compound, system, functional, remark, magnitude of the difference between its faces' vacuum levels [eV]
a free-standing (01-11) film of 6 cation layers cut from hexagonal (P-3m1) La2O3, "indexed on a 3.9 × 3.9 × 6.1 Å cell, 2×1 cell, with 3 NH3 taken up on each face per 55 Å² cell", LDA on r2SCAN+rVV10 geometries, not checked against measurements; some molecules are loosely bound and turn easily; sensitive to the arrangement of H, 0.00